Computed values

formula & space group & method & result \\
\hline
NaLiIBr & P3m1 & r2SCAN+U ΔSCF & Eu(II) luminescence Stokes shift 0.17 eV; Eu²⁺ 5d electron binding energy relative to the conduction band edge 1.05 eV \\
RbNa₂BO₃ & Pmmn & r2SCAN+U ΔSCF & Eu(II) luminescence Stokes shift 0.54 eV \\